K3RbGe2I8 in Amm2 by PBEsol+D3 (remark: doubtful: it includes the strain energy of another functional's geometry) -> ΔE_mix vs. I4/mmm Rb2GeI4 and I4/mmm K2GeI4 0.950 meV/atom